Simulation summary

Within HSE06-D3(BJ)//r2SCAN+rVV10, the etch step *AlCl + HCl(g) → *AlCl-Cl + H (on 1 Cl) (HCl splitting its H-Cl bond; once the site has reacted with 1 HCl) on unterminated a-Al$_{2}$O$_{3}$ slab (initial-state d(Al–O) = 1.71, 1.79, 1.82 Å, d(Al–Cl) = 2.11 Å, 1.11 nm² surface cell) (remark: not checked against measurements; one patch of a glass that a learned potential made; other bonds change too) is found to have an energy of the same dissociation (from the separated reactants to its lowest product found, which may be bonded otherwise than in the equation) of -1.01 eV.